Calculated properties

Task: estimate the DFT-r2SCAN result for La2Pt4As3P [P-4m2].
Answer: mean Bader charge (La) 1.68 e, mean Bader charge (Pt) -0.72 e, mean Bader charge (As) -0.09 e and mean Bader charge (P) -0.23 e